Calculated properties

PBEsol run on In2GaP2As (010) surface (Cm, no. 8), film thickness 6.1 Å finished: conduction band minimum below the vacuum level = 4.70 eV
rVV10 run on CrSeI (Pmmn, no. 59), free-standing 2D crystal, 3L finished: conduction band minimum below the vacuum level = 5.29 eV